First-principles data

- sodium calcium antimonide (NaCaSb) (P4/nmm): DFT (r2SCAN) bulk modulus 34 GPa
- magnesium ruthenium selenide (MgRu2Se5) (Pmn21): r2SCAN+rVV10 energy of formation -0.7 eV/atom
- lanthanum hafnium tantalum oxide (LaHfTaO6) (P21/c): r2SCAN+rVV10 volume 13 Å³/atom
- MgCoCuZn2As3 (C2/m): r2SCAN+rVV10 volume 16 Å³/atom